Simulation summary

cubic Sr2YFeO6 (Fm-3m, #225) by r²SCAN (remark: not the ground state) -> average volume per atom 13.0 Å³/atom